TaMoNiAl [F-43m], (110) surface, 4.3 Å film by MACE-MPA-0 (machine-learned potential) → surface energy 1.83 J/m2
TiCo2Al, (100) film, about 9 Å thick (on the ordered crystal's own axes) by PBEsol (remark: doubtful: the cells may be in different spin or electronic states, so their differences needn't come from the stated change) → work function 4.46 eV
La3Zn2Al, slab model of the (110) surface, thickness ≈ 13 Å, Ga substituted for the outermost Al by HSE06 → calculated band gap 0.00 eV
monoclinic In3Ga3As4Sb2 [Pm], neutral In on the Ga site (InGa) (site 2 of 3), cell size N_atoms = 24 by r2SCAN → mean outward shift of the defect site's first shell of neighbours 0.115 Å, largest shift of a host atom 0.135 Å
tetragonal TiAgZn2 [P4/mmm] by PBEsol+DMFT → largest lasting moment of a d shell in the paramagnet 0.495 μB, largest instantaneous moment of a d shell 1.854 μB, mass enhancement of the quasiparticles 1.356
Sc2TiZn6 [P6/mmm], (10-10) surface, 12.8 Å film by r2SCAN → calculated band gap 0.00 eV
tetragonal Ag12Sn2BiSb [I4/mmm] by r2SCAN → volume 19.3 Å³/atom
tiemannite (HgSe), Sn substitutional on Hg (SnHg), 1-in-16 replacement by PBEsol → substitution energy 0.28 eV
rhombohedral MgAlGaHfO6 [R3] by r2SCAN (remark: doubtful) → hole mass (harmonic mean over directions) 2.758 m_e
monoclinic Mg5Se2S2Te [Cm] by r2SCAN → formation energy -1.40 eV/atom
hexagonal Sc2NS [P63/mmc], neutral N on the S site (NS), cell size N_atoms = 32 by HSE06 → density of states within about 0.4 eV of the Fermi level 0.281 states/eV per atom
orthorhombic Ga2Al3P4Sb [Imm2], As substitutional on P (AsP) (site 3 of 4), 1-in-12 replacement by r2SCAN → substitution energy 0.16 eV
rhombohedral Fe2O3 [R-3c], Ge substitutional on O (GeO), 1-in-24 replacement by GAM → density of states within about 0.4 eV of the Fermi level 0.730 states/eV per atom, spin polarisation near the Fermi level -31.71 %, net spin moment of the cell 60.14 μB, largest spin moment on one atom 3.699 μB
Pd5In [R32], Au substituting for Pd (next to 2 In and 10 Pd), 1 in 20 by HSE06 (remark: doubtful) → density of states within about 0.4 eV of the Fermi level 0.412 states/eV per atom
tetragonal Mn2Fe5Co [I4mm] by HSE06 (remark: doubtful: it includes the strain energy of another functional's geometry) → formation energy 0.33 eV/atom
CaY2ZrP4 [P2/m], Ti substituting for Zr, 1 in 4 by vdW-DF2 (remark: doubtful: it includes the strain energy of another functional's geometry) → substitution energy 1.24 eV